Ga₄Al₂PAs₅ (P1, #1), neutral missing Al atom (site 1 of 2), 24-atom cell, from the pure elements by GGA-PBEsol (remark: doubtful) => E_f 3.6 eV
Hf₂SnSe₆, neutral antisite Se on the Sn sublattice in a sheet, 36-atom cell, from the pure elements by HSE06 hybrid DFT => E_f 1.8 eV
Ca₃Y (P4/nmm, #129), neutral missing Ca atom (site 1 of 3), 32-atom cell, Ca-rich by r2SCAN meta-GGA => E_f 1.3 eV
InAlAsSb (Cm, #8), neutral missing In atom (next to 4 As), 32-atom cell, from the pure elements by PET-OMat-S (machine-learned potential) => E_f 3.0 eV